Computed values

With PBEsol, we obtain for Pb5SnS3Te3 (P3m1) (remark: doubtful: the gap is so narrow that the bands may be inverted) an electron effective mass m* of 0.12 m0.

With SCAN+rVV10, we obtain for YAgSe2 (C2/m) (remark: doubtful) an electron effective mass m* of 0.85 m0.

Calculations on perovskite LaLuO3 ((100) plane strained biaxially by -2.4%) with r²SCAN (remark: doubtful) yield an electron effective mass m* of 2.03 m0.

Calculations on Na2SeO4 (Cmcm) ([010] axis strained uniaxially by -0.75%) with PBEsol yield an electron effective mass m* of 0.55 m0.

With r²SCAN, we obtain for YLuSi2O7 (C2) (lattice parameters set to YLuGe2O7 values) an electron effective mass m* of 0.48 m0.

With r²SCAN, we obtain for C13H11Br2N2Sb (Cm) ((001) biaxial strain, ε_∥ = +1.6%, ε_⊥ = 0) (remark: doubtful) an electron effective mass m* of 3.83 m0.

Calculations on C10H6Cl2N2S2 (P-1) with LDA yield an electron effective mass m* of 1.05 m0.

Calculations on C8H6I4 (P-1) with EV93 (remark: doubtful) yield an electron effective mass m* of 5.94 m0.

Calculations on TiSiC2 (P63mc) with mBJ yield an electron effective mass m* of 0.85 m0.

Calculations on ordered Zn0.5Mg0.5Se (Pmc21) with HSE06 yield an electron effective mass m* of 0.17 m0.

Calculations on C4H8N10O8 (P-1) with LDA (remark: doubtful) yield an electron effective mass m* of 3.57 m0.

With PBEsol, we obtain for Fr3KBr4 (Cmmm) (+3% uniaxial strain along [010]) an electron effective mass m* of 0.34 m0.